DFT results

According to optB86b-vdW, InLa2 [Cmcm] has an electronic density of states near the Fermi level (within about 0.2 eV) of 1.040 states/eV per atom. According to HSE06 hybrid DFT, Cd3SnSe2Te2 [R3m] has an electronic density of states near the Fermi level (within about 0.2 eV) of 0.112 states/eV per atom. At the DFT-LDA level, MoHfSi [Fmmm] shows an electronic density of states near the Fermi level (within about 0.2 eV) of 0.734 states/eV per atom. At the rMS-RPBEl level, MoTaHf2C4 [I4/mmm] shows an electronic density of states near the Fermi level (within about 0.2 eV) of 0.298 states/eV per atom. At the DFT (PBEsol) level, ZnRuNb [P6_3/mmc] shows an electronic density of states near the Fermi level (within about 0.2 eV) of 1.277 states/eV per atom, an isotropically averaged Drude plasma energy of 3.823 eV, an intraband plasma energy for polarisation parallel to the basal plane of 3.367 eV, a Drude plasma energy ħω_p along the c axis of 4.600 eV, a product of resistivity and electron mean free path, averaged over directions of 8.985 10⁻¹⁶ Ω m² and a ρ_0λ within the basal plane of 12.33 10⁻¹⁶ Ω m². According to r2SCAN meta-GGA, SnPdTi6 [Pm-3] has an electronic density of states near the Fermi level (within about 0.2 eV) of 1.044 states/eV per atom. According to PBEsol+SOC, Ti2Ta3CN4 [P-6m2] has an electronic density of states near the Fermi level (within about 0.2 eV) of 0.543 states/eV per atom, a max. atomic spin moment m_s of 0.200 μB and a maximum absolute m_orb over all atomic sites of 0.004 μB. According to DFT-LDA, ordered Ga0.5Al1.5NP [Cmm2] has an electronic density of states near the Fermi level (within about 0.2 eV) of 0.125 states/eV per atom.